V4Cr3Ir [P4/mmm] was studied in r2SCAN, where its log moment slope with log volume equals 4.64 and its hydrostatic bulk modulus equals 164 GPa.

MnNb3 [No. 63] was studied in r2SCAN, where its log moment slope with log volume equals 1.99 and its hydrostatic bulk modulus equals 137 GPa.

Within r2SCAN, GaMn2TiC2 [No. 194] is found to have a log moment slope with log volume of 1.70 and a hydrostatic bulk modulus of 168 GPa.

BaLaB2O6 [No. 148] was studied in r2SCAN, where its log moment slope with log volume equals 0.14 and its hydrostatic bulk modulus equals 71.6 GPa.

Ag2Mn3S6 [C2/m] was studied in r2SCAN, where its log moment slope with log volume equals 0.06 and its hydrostatic bulk modulus equals 42.2 GPa.

Within r2SCAN, FeMn2Ge [No. 123] is found to have a log moment slope with log volume of 0.96 and a hydrostatic bulk modulus of 107 GPa.

VNb4Ti [No. 2] was studied in r2SCAN, where its log moment slope with log volume equals 7.03 and its hydrostatic bulk modulus equals 131 GPa.

MoMn2Ge [No. 139] was studied in r2SCAN, where its log moment slope with log volume equals 0.98 and its hydrostatic bulk modulus equals 131 GPa.

CaSr4Ba [No. 12] was studied in r2SCAN, where its log moment slope with log volume equals 0.13 and its hydrostatic bulk modulus equals 11.8 GPa.

Ir2CoCr [No. 63] was studied in r2SCAN, where its log moment slope with log volume equals 1.99 and its hydrostatic bulk modulus equals 231 GPa.

HfLa7 [No. 225] was studied in r2SCAN, where its log moment slope with log volume equals 10.4 and its hydrostatic bulk modulus equals 27.7 GPa.

Within r2SCAN, Fe8NbMg3 [No. 160] is found to have a log moment slope with log volume of 0.98 and a hydrostatic bulk modulus of 108 GPa.

In2Zr6C [No. 123] was studied in r2SCAN, where its log moment slope with log volume equals 7.34 and its hydrostatic bulk modulus equals 111 GPa.

VAgAu2 [P4/mmm] was studied in r2SCAN, where its log moment slope with log volume equals 0.98 and its hydrostatic bulk modulus equals 129 GPa.

Cu3Ba2O4Cl2 [No. 139] was studied in r2SCAN, where its log moment slope with log volume equals -0.28 and its hydrostatic bulk modulus equals 38.6 GPa.

Within r²SCAN+U, Fe2LaCaO6 [No. 31] is found to have a log moment slope with log volume of 0.04 and a hydrostatic bulk modulus of 176 GPa.

Within r2SCAN, Ga2Ca6N [No. 225] is found to have a log moment slope with log volume of -1.30 and a hydrostatic bulk modulus of 34.8 GPa.

Within r2SCAN, LaFe2SiP [I4mm] is found to have a log moment slope with log volume of 1.06 and a hydrostatic bulk modulus of 89.0 GPa.

FeBaF6 [No. 166] was studied in r²SCAN+U, where its log moment slope with log volume equals 0.07 and its hydrostatic bulk modulus equals 58.3 GPa.

Within r2SCAN, Pd9CrSc2 [No. 123] is found to have a log moment slope with log volume of 0.56 and a hydrostatic bulk modulus of 160 GPa.

Within r2SCAN, Pt3VY2Si4 [No. 115] is found to have a log moment slope with log volume of 1.23 and a hydrostatic bulk modulus of 154 GPa.

Ba2RhHfO6 [Fm-3m] was studied in r2SCAN, where its log moment slope with log volume equals 0.12 and its hydrostatic bulk modulus equals 174 GPa.

La5Si3 [No. 140] was studied in r2SCAN, where its log moment slope with log volume equals 1.70 and its hydrostatic bulk modulus equals 52.2 GPa.

CePdAs [P63/mmc] was studied in r2SCAN, where its log moment slope with log volume equals 0.17 and its hydrostatic bulk modulus equals 92.1 GPa.

GaIrFeHf [No. 216] was studied in r2SCAN, where its log moment slope with log volume equals 6.39 and its hydrostatic bulk modulus equals 188 GPa.

Within r²SCAN+rVV10, Y4Bi2Sb [I-42d] is found to have a log moment slope with log volume of 1.04 and a hydrostatic bulk modulus of 65.1 GPa.

Within r2SCAN, Al4Ni15Co [No. 123] is found to have a log moment slope with log volume of 0.82 and a hydrostatic bulk modulus of 205 GPa.

Within r2SCAN, Pt5Mn3 [No. 65] is found to have a log moment slope with log volume of 0.40 and a hydrostatic bulk modulus of 199 GPa.

Rh2Sr2O7 [No. 227] was studied in r2SCAN, where its log moment slope with log volume equals 0.04 and its hydrostatic bulk modulus equals 154 GPa.

Ba3Sr4In [P4/mmm] was studied in r2SCAN, where its log moment slope with log volume equals -0.19 and its hydrostatic bulk modulus equals 12.6 GPa.

NbCu6O8 [No. 97] was studied in r2SCAN, where its log moment slope with log volume equals 1.74 and its hydrostatic bulk modulus equals 128 GPa.

HfMn2Si2 [I4/mmm] was studied in r2SCAN, where its log moment slope with log volume equals 1.39 and its hydrostatic bulk modulus equals 163 GPa.